First-principles data

Compound & System & Theory & Remark & Initial-state In 1s binding-energy shift (relative to its element's mean in the defect-free film) [eV] & Initial-state In 1s binding-energy shift (relative to the same atom without the defect) [eV] \\
\hline
amorphous phase of In-Ga-Zn-O with 2:1:1 cation stoichiometry & In atom (bonded to 6 O; 3.05 Å from the defect) at interstitial H (charge -1; as a hydroxyl; nearest metals Ga at 2.2 Å, Zn at 2.3 Å, In at 2.4 Å, In at 3.0 Å and In at 3.0 Å) & DFT (r2SCAN) & not checked against measurements; a learned potential made the glass; it may ionize in a larger cell; metals trap two of the electrons, and in HSE06 such forms are almost never as stable as charge +1; without the cell's charged background, about 0.2 eV higher per unit of positive charge; with the core hole its sign may differ & -0.39 & 0.24 \\
amorphous phase of In-Ga-Zn-O with 4:1:1 cation stoichiometry & In atom (bonded to 6 O; 3.87 Å from the defect) at an O vacancy holding one H (charge -1; as H on metal; the missing O was bonded to 4 In; nearest metals In at 1.8 Å, In at 2.1 Å, In at 2.5 Å, In at 2.5 Å and Ga at 3.4 Å) & DFT (r2SCAN) & not checked against measurements; a learned potential made the glass; it may ionize in a larger cell; metals trap two of the electrons, and in HSE06 such forms are almost never as stable as charge +1; without the cell's charged background, about 0.2 eV higher per unit of positive charge; with the core hole its sign may differ & -0.14 & -0.01 \\